{"formula": "HgInAu₅AgMg₄", "sg": "P2/m, monoclinic", "xc": "r²SCAN", "mean distance from Ag to its 14 nearest neighbours [Å]": 3.022, "mean distance from Au to its 14 nearest neighbours [Å]": 3.088}
{"formula": "Nb10AgAu", "sg": "C2/m", "xc": "r²SCAN", "mean distance from Ag to its 14 nearest neighbours [Å]": 3.043, "mean distance from Au to its 14 nearest neighbours [Å]": 3.045}
{"formula": "Pd₃AgCa₃Sr", "sg": "Pmm2, orthorhombic", "xc": "r²SCAN", "mean distance from Ag to its 14 nearest neighbours [Å]": 3.352}
{"formula": "Ag₅CuTi₄", "sg": "Amm2, orthorhombic", "xc": "r²SCAN", "mean distance from Ag to its 14 nearest neighbours [Å]": 2.980}